Calculated properties

crystal  space group  theory  result  experiment
W2Sc5C7  Cmmm  r2SCAN meta-GGA  density 6.40 g/cm³; energy above competing phases -48 meV/atom; cohesive energy 6.96 eV/atom; states at Fermi level 0.20 per eV per atom  -
monoclinic Cr3Se4  C2/m  r2SCAN meta-GGA  density 5.59 g/cm³; energy above competing phases -18 meV/atom; cohesive energy 3.77 eV/atom; states at Fermi level 0.27 per eV per atom  density 5.818 g/cm³ (monoclinic, NiAs-related, X-ray density, X-ray diffraction)
InCu3Te4  P-4m2  r2SCAN+rVV10  density 6.26 g/cm³; energy above competing phases 36 meV/atom; cohesive energy 3.30 eV/atom; states at Fermi level 0.44 per eV per atom  -
La5SbTe4  I4/m  r2SCAN+rVV10  density 6.49 g/cm³; energy above competing phases 1 meV/atom; cohesive energy 5.19 eV/atom; states at Fermi level 0.59 per eV per atom  -
PbCuAsO4  P-1  r2SCAN+U  density 6.33 g/cm³; energy above competing phases -2 meV/atom  -
Fe3ZrGe2  Pmmn  r2SCAN meta-GGA  density 7.61 g/cm³; energy above competing phases 55 meV/atom; cohesive energy 4.87 eV/atom; states at Fermi level 0.50 per eV per atom  -
B2 CdCa  Pm-3m  r2SCAN meta-GGA  density 4.55 g/cm³; energy above competing phases -41 meV/atom; cohesive energy 1.95 eV/atom; states at Fermi level 0.59 per eV per atom  -
huttonite (thorium(IV) silicate)  -  r2SCAN meta-GGA  density 7.21 g/cm³; energy above competing phases 13 meV/atom; cohesive energy 7.28 eV/atom  density 7200 kg/m³ (huttonite)
Hg2MgSe2S  Cmc21  r2SCAN+rVV10  density 6.38 g/cm³; energy above competing phases 85 meV/atom; cohesive energy 2.61 eV/atom  -
AuBe5-type Ni5Hf  -  r2SCAN meta-GGA  density 10.85 g/cm³; energy above competing phases 19 meV/atom; cohesive energy 5.25 eV/atom; states at Fermi level 0.70 per eV per atom  -
IrB3  P63/mmc  r2SCAN meta-GGA  density 10.93 g/cm³; energy above competing phases 110 meV/atom; cohesive energy 6.45 eV/atom; states at Fermi level 0.41 per eV per atom  -
Lu2Sn2O7  Fd-3m  r2SCAN meta-GGA  density 8.50 g/cm³; energy above competing phases -18 meV/atom; cohesive energy 5.98 eV/atom  -
TiZr2O6  P42/mnm  r2SCAN meta-GGA  density 5.01 g/cm³; energy above competing phases 66 meV/atom; cohesive energy 7.22 eV/atom  -
CoZn2TeO6  C2/c  r2SCAN+U  density 5.97 g/cm³; energy above competing phases -17 meV/atom  -
PbYCuS3  Pnma  r2SCAN+rVV10  density 5.90 g/cm³; energy above competing phases -12 meV/atom; cohesive energy 4.79 eV/atom  PbYCuS3 (orthorhombic): density 5.818 g/cm³ (calculated from X-ray cell)
pyroxene CoSrGe2O6  -  r2SCAN+U  density 5.11 g/cm³; energy above competing phases -5 meV/atom  -
Ti2VMo2  R-3m  r2SCAN+rVV10  density 7.36 g/cm³; energy above competing phases 40 meV/atom; cohesive energy 5.42 eV/atom; states at Fermi level 1.10 per eV per atom  -
CaCuInTe3  P1  r2SCAN+rVV10  density 5.51 g/cm³; cohesive energy 3.49 eV/atom  -
AlIn2AsSe3  Cm  r2SCAN+rVV10  density 4.96 g/cm³; energy above competing phases 34 meV/atom; cohesive energy 3.56 eV/atom  -
GaIn2TlTe4  I222  r2SCAN+rVV10  density 6.71 g/cm³; energy above competing phases 46 meV/atom; cohesive energy 2.99 eV/atom  -
Mo2La3N6  I4/mmm  r2SCAN meta-GGA  density 7.19 g/cm³; energy above competing phases 53 meV/atom; cohesive energy 5.96 eV/atom; states at Fermi level 0.38 per eV per atom  -
FeCuPb2Sr2O6  Pnc2  r2SCAN+U  density 7.16 g/cm³; energy above competing phases 2 meV/atom  -
NaAs  P21/c  r2SCAN meta-GGA  density 3.47 g/cm³; energy above competing phases -27 meV/atom; cohesive energy 2.49 eV/atom  -
LiNbO3-type ZnSnO3  R3c  r2SCAN+rVV10  density 6.91 g/cm³; energy above competing phases 22 meV/atom; cohesive energy 4.56 eV/atom  -
sinoite (disilicon dinitride oxide)  -  r2SCAN+rVV10  density 2.83 g/cm³; energy above competing phases -17 meV/atom; cohesive energy 6.27 eV/atom  density 2.8 g/cm³ (theoretical (fully dense) density)
Ca2PF  R-3m  r2SCAN meta-GGA  density 2.59 g/cm³; energy above competing phases 214 meV/atom; cohesive energy 4.33 eV/atom  -
Al2SiTe  I-42d  r2SCAN meta-GGA  density 3.29 g/cm³; energy above competing phases 37 meV/atom; cohesive energy 3.73 eV/atom  -
magnesium aluminium oxide  R3m  r2SCAN meta-GGA  density 3.60 g/cm³; energy above competing phases 48 meV/atom; cohesive energy 6.10 eV/atom  MgAl2O4 (Fd-3m): density 3.6 g/cm³, cohesive energy 6.101 eV per atom
GaZnAgTe3  Cm  r2SCAN+rVV10  density 5.87 g/cm³; energy above competing phases 17 meV/atom; cohesive energy 2.93 eV/atom  -
La4As3S  Cmmm  r2SCAN meta-GGA  density 5.87 g/cm³; energy above competing phases 3 meV/atom; cohesive energy 5.43 eV/atom; states at Fermi level 0.26 per eV per atom  -
yttrium monocarbide  C2/m  optB86b-vdW  density 4.71 g/cm³; energy above competing phases 89 meV/atom; states at Fermi level 0.66 per eV per atom  -
DySbTe3  R3m  HSE06+D3  density 7.18 g/cm³; energy above competing phases 64 meV/atom  -